1. NSF₃ in Pnma: HSE06+D3 net magnetization 0.00 μB/atom